Simulation summary

With r2SCAN meta-GGA, we obtain for the complex formed by a boron dopant on a gallium site and a cadmium dopant on a gallium site in wurtzite gallium nitride (charge -1, C1 symmetry, local vibrational mode: the 5th highest of 7, in a phonon gap) a fractional contribution of the defect's boron atom to the kinetic energy of the mode of 0.21, a normalized kinetic energy distribution (KED) weight in the mode for a neighboring N atom 1.57 Å away from the defect's B of 0.20, a normalized kinetic energy distribution (KED) weight in the mode for a neighboring N atom 1.69 Å away from the defect's B of 0.14, a normalized kinetic energy distribution (KED) weight in the mode for a neighboring N atom 1.71 Å away from the defect's B of 0.13, a normalized kinetic energy distribution (KED) weight in the mode for a neighboring N atom 1.65 Å away from the defect's B of 0.10 and an inclination to the c axis of the motion of the boron atom in the defect of 70 deg.